Computed values

[DFT (PBEsol)] Mo2As3 (P21/m), (001) surface, 8.6 Å film: mean density of states in a window of roughly ±0.2 eV centred on E_F = 0.591 states/eV per atom
[rVV10] zirconium vanadium telluride Zr3VTe8 (#166): net magnetization = 0.13 μ_B/atom
[r2SCAN+D3(BJ)-ATM] intermetallic SrCd2 (110) (#74), t_film = 8.5 Å: workfunction = 3.03 eV
[DFT (PBEsol)] LaIrSbO6 (P312), F substituting for O, 1 in 18: ΔE_sub = -0.66 eV
[SOGGA11] intermetallic RuRh2Ga3 (#164), neutral vacant Rh site (site 3 of 3), simulation box of 36 atoms: mean density of states in a window of roughly ±0.4 eV centred on E_F = 0.316 states/eV per atom
[SevenNet-0 (machine-learned potential)] ordered Hf2.5Zr0.5Fe (#8): isotropic shear modulus μ (Hill approximation) = 11.80 GPa, VRH Young's modulus = 34.02 GPa, frequency of the highest optical mode at Γ in the computed cell = 194.0 1/cm, ΔH_mix relative to Zr3Fe (Cmcm) and Hf3Fe (Cmcm) = -0.072 meV per atom, Poisson's ratio from the Hill-averaged bulk and shear moduli = 0.442, longitudinal sound speed in the polycrystalline material = 3.117 km s⁻¹
[HISS] bismuth indium oxide Bi3InO6 (#148), substitutional Tl impurity at the In site (site 2 of 2), 1 out of 4: computed widest gap in the density of states around E_F = 3.800 eV, computed E_gap (HOMO-LUMO) = 3.800 eV
[vdW-DF3-opt2] bismuth indium oxide BiInO3 (#62), (001) slab, t_film = 11.2 Å: valence band maximum below the vacuum level = 5.32 eV
[hybrid DFT (HSE06)] Ca2 Mn1 O6 Sb1 (#11), substitutional Cd impurity at the Mn site, 1 out of 4 (remark: not the ground state; doubtful: the cell isn't fully relaxed): computed widest gap in the density of states around E_F = 0.587 eV, computed E_gap (HOMO-LUMO) = 0.000 eV, total spin magnetic moment of the cell = 11 Bohr magnetons, highest spin moment of any atom = 3.628 Bohr magnetons
[r2SCAN+D3(BJ)] ScAu2Al (Fm-3m), (110) surface, 6.9 Å film: surface energy σ = 1.49 J/m^2
[AM05] ilmenite MgTiO3, substitutional Au impurity at the Mg site, 1 out of 8 (remark: doubtful: it includes the strain energy of another functional's geometry): ΔE_sub = 7.48 eV
[DFT (r2SCAN)] C1 Hf4 N1 (#109), substitutional O impurity at the N site, 1 out of 6: mean density of states in a window of roughly ±0.4 eV centred on E_F = 0.419 states/eV per atom
[DFT (PBEsol)] Pd9Cu2Zn (P4/mmm), neutral Pd vacancy (site 1 of 4), 48-atom cell: mean density of states in a window of roughly ±0.4 eV centred on E_F = 0.909 states/eV per atom
[DFT (r2SCAN)] C2 Ga1 Hf4 Se1 (#187), neutral vacant C site, relative to the pure elements, supercell of 32 atoms: energy of formation = 3.68 eV
[r2SCAN+SOC] KLiHgF6 (P312), (11-20) surface, 8.1 Å film (remark: doubtful: the cells may differ in a second way, such as a distortion that only some of them made, so their differences needn't come from the stated change): computed lowest direct bandgap = 0.179 eV
[DFT (PBEsol)] intermetallic Co15ReFe16 (#225): mean density of states in a window of roughly ±0.4 eV centred on E_F = 0.954 states/eV per atom, spin polarization near the Fermi level = -52.79 %, highest spin moment of any atom = 2.778 Bohr magnetons
[DFT (PBEsol)] Ta3TiVC5 (I4mm), (110) surface, 4.4 Å film: mean density of states in a window of roughly ±0.2 eV centred on E_F = 0.439 states/eV per atom
[OFR2] rhodium indium silicide Rh2InSi (#123), neutral Si-on-In antisite, relative to the pure elements, supercell of 32 atoms (remark: doubtful: it includes the strain energy of another functional's geometry): energy of formation = 0.99 eV
[r2SCAN+SOC] intermetallic TiNb2Cu (#99), neutral Ti-on-Nb antisite (next to 4 Cu, 8 Nb and 2 Ti), relative to the pure elements, supercell of 32 atoms (remark: doubtful: it includes the strain energy of another functional's geometry): energy of formation = -0.20 eV
[MACE-MPA-0 (machine-learned potential)] strontium chromium oxide SrCrO4 (#88), (001) slab, t_film = 6.1 Å: surface energy σ = 0.40 J/m^2
[PET-OMAD-S (machine-learned potential)] yttrium palladium arsenide YPdAs (#62), (100) slab, t_film = 13.9 Å: surface energy σ = 1.27 J/m^2
[DFT (LDA)] WNi3 (P63/mmc), (0001) surface, 6.3 Å film (remark: doubtful: it includes the strain energy of another functional's geometry): surface energy σ = 2.97 J/m^2
[hybrid DFT (HSE06)] Ge2 N8 Si1 Sn3 (#8): hole effective mass m_h* harmonically averaged over directions = 0.753 m0, isotropic shear modulus μ (Hill approximation) = 135.8 GPa, VRH Young's modulus = 339.3 GPa, ΔH_mix relative to Sn3Ge3N8 (Imm2) and Sn3Si3N8 (Imm2) = -9.213 meV per atom, Poisson's ratio from the Hill-averaged bulk and shear moduli = 0.250, empirical-model Hv = 20.50 GPa
[hybrid DFT (HSE06)] Cu2C2N2SeS (Pm): electron effective mass m* = 0.49 m0
[DFT (PBEsol)] Y2MnPt3Al4 (C222): mean density of states in a window of roughly ±0.4 eV centred on E_F = 0.634 states/eV per atom, spin polarization near the Fermi level = -10.44 %, highest spin moment of any atom = 2.713 Bohr magnetons
[hybrid DFT (HSE06)] AgInS2 (Pna21), (100) surface, 7.0 Å film: electron affinity = 4.30 eV
[DFT (r2SCAN)] lanthanum tantalum oxide LaTaO4 (#36), substitutional Sc impurity at the Ta site, 1 out of 4: total spin magnetic moment of the cell = 2 Bohr magnetons, highest spin moment of any atom = 0.755 Bohr magnetons
[hybrid DFT (HSE06)] RaThN2 (P63/mmc), neutral Th-on-Ra antisite, 32-atom cell, from the pure elements (remark: doubtful: it includes the strain energy of another functional's geometry): energy of formation = -1.37 eV
[PBEsol+SOC] barium magnesium sulfide BaMg2S3 (#71), neutral vacant Mg site, simulation box of 30 atoms (remark: doubtful: the moment doesn't fit the electron count, so bands are partly filled on this k-mesh): total spin magnetic moment of the cell = 0.676 Bohr magnetons, highest spin moment of any atom = 0.085 Bohr magnetons, largest single-atom μ_orb (magnitude) = 0.002 Bohr magnetons
[TM] Ge4 S5 Sn2 Te1 (#6) (remark: doubtful: it includes the strain energy of another functional's geometry): ΔH_mix relative to SnGe2Te3 (P21/m) and SnGe2S3 (P21/m) = 26.66 meV per atom
[TM] orthorhombic RuB2, substitutional Si impurity at the Ru site, 1 out of 8 (remark: doubtful: it includes the strain energy of another functional's geometry): ΔE_sub = 2.52 eV
[hybrid DFT (HSE06)] As2 Se3 (#12), substitutional Re impurity at the As site (6-fold site), 1 out of 12: computed widest gap in the density of states around E_F = 0.404 eV, computed E_gap (HOMO-LUMO) = 0.404 eV, total spin magnetic moment of the cell = 2 Bohr magnetons, highest spin moment of any atom = 1.339 Bohr magnetons; vs expt.: undoped As2 Se3 (amorphous): optical gap = 1.7 eV (optical absorption edge)